ordered Mg₀.₅Zn₀.₅O (Pmc2₁), rhenium substituting for zinc, an ordered alloy | HSE06 | r_min(Re–O), charge state q = +4 1.77 angstrom | Re off-site displacement, q = +4 0.27 angstrom | r_min(Re–O), charge state q = +3 1.84 angstrom | Re off-site displacement, q = +3 0.30 angstrom | r_min(Re–O), charge state q = +2 1.89 angstrom | Re off-site displacement, q = +2 0.36 angstrom